First-principles data

C54-titanium disilicide, point defect C_i, in the lowest form on its migration path by r2SCAN meta-GGA (remark: a rival form or path lies close; not checked against measurements) -> lowest principal value of the elastic dipole (positive if it expands the crystal) -3.4 eV, middle principal value of the elastic dipole (positive if it expands the crystal) -1.4 eV, highest principal value of the elastic dipole (positive if it expands the crystal) 15.0 eV
β-silicon nitride, point defect Au_i, in its lowest form at each charge by r2SCAN meta-GGA (remark: not checked against measurements) -> lowest principal value of the elastic dipole (positive if it expands the crystal) (charge -1, Fermi level at the valence band top) 7.4 eV, middle principal value of the elastic dipole (positive if it expands the crystal) (charge -1, Fermi level at the valence band top) 9.3 eV, highest principal value of the elastic dipole (positive if it expands the crystal) (charge -1, Fermi level at the valence band top) 9.3 eV
wurtzite beryllia (P6_3mc), point defect Cl_i, in the lowest form on its migration path by DFT (PBEsol) (remark: a rival form or path lies close; not checked against measurements) -> lowest principal value of the elastic dipole (positive if it expands the crystal) (charge -1, Fermi level at the valence band top) 32.4 eV, middle principal value of the elastic dipole (positive if it expands the crystal) (charge -1, Fermi level at the valence band top) 34.9 eV, highest principal value of the elastic dipole (positive if it expands the crystal) (charge -1, Fermi level at the valence band top) 42.3 eV
IGZO (P2/m), V_Zn-W_In complex, with its cations ordered, in its lowest form at each charge by HSE06 hybrid DFT (remark: not checked against measurements) -> lowest principal value of the elastic dipole (positive if it expands the crystal) (charge +1, Fermi level at the valence band top) -9.1 eV, middle principal value of the elastic dipole (positive if it expands the crystal) (charge +1, Fermi level at the valence band top) -1.6 eV, highest principal value of the elastic dipole (positive if it expands the crystal) (charge +1, Fermi level at the valence band top) 0.3 eV